When Nb4Mo in I4/m (+1% biaxial strain in the (001) plane, other dimensions held) is calculated with DFT (r2SCAN), the average DOS within approximately ±0.2 eV of the Fermi level is 1.132 states/eV per atom, the strain energy is 4.321 meV atom⁻¹ and the mean in-plane normal stress in the tension-positive convention is 3.953 GPa.